First-principles data

crystal  space group  functional  result
ordered Mg<sub>0.75</sub>Zn<sub>0.25</sub>F<sub>2</sub>  No. 71  PBEsol  mean nearest-neighbour (NN) distance of zinc for a coordination number of 6 2.036 Å
Mg<sub>4</sub>ZnCdO<sub>6</sub>  No. 6  PBEsol  mean nearest-neighbour (NN) distance of zinc for a coordination number of 6 2.176 Å; mean nearest-neighbour (NN) distance of cadmium for a coordination number of 6 2.271 Å
Zn3Al2N4  C2/c  r2SCAN  mean nearest-neighbour (NN) distance of zinc for a coordination number of 6 2.512 Å
ordered Mg<sub>0.5</sub>Zn<sub>0.25</sub>Cd<sub>0.25</sub>Cl<sub>2</sub>  No. 2  PBE+D3(BJ)  mean nearest-neighbour (NN) distance of zinc for a coordination number of 6 2.492 Å